DFT results

Formula & Space group & Method & Result \\
\hline
Al2S2Te & I4_1md, #109 & DFT (PBEsol) & electron effective mass 0.38 mₑ \\
Zn5S3SeTe & R3m & HSE06 hybrid DFT & V/N 22 Å³/atom \\
ordered Sr1.75Ca0.25P & R3m, #160 & HSE06 hybrid DFT & lowest Γ-point phonon frequency excluding acoustic modes (imaginary reported as negative) 66.26 1/cm \\
Pt4SrO8 & R-3m, #166 & DFT (PBEsol) & near-Fermi-level density of states (DOS, window half-width ≈ 0.4 eV) 0.696 states/eV per atom \\